With PET-OMat-S (machine-learned potential), we obtain for a sheet of Hf2Sn2SeS3Te4 a mixing energy relative to isostructural HfSnSe2Te2 and HfSnS2Te2 sheets of -1.193 meV atom⁻¹.